Calculated properties

Al(C2H5)3 adsorbed on Al-terminated θ-CuAl2(001) precovered with 6.2 C2H5 per nm², 1.46 nm² cell
functional: rev-vdW-DF2
remark: the surface itself rearranges
Al-C bond length within the adsorbate: 1.98 Å
C-C bond length within the adsorbate: 1.54 Å

Al(Me-amd)I2 surface species on Al/Co-terminated CoAl(110), Me-amd: N,N'-dimethylacetamidinate
functional: rev-vdW-DF2
remark: an adsorbate has partly split
Al-C bond length within the adsorbate: 2.35 Å
C-C bond length within the adsorbate: 1.49 Å
Al-I bond length within the adsorbate: 3.10 Å

Al(EtCp)Cl2 adsorbed on Al/Ir-terminated IrAl(110)
functional: rev-vdW-DF2
Al-C bond length within the adsorbate: 2.16 Å
longest Al-Cl bond length within the adsorbate: 2.27 Å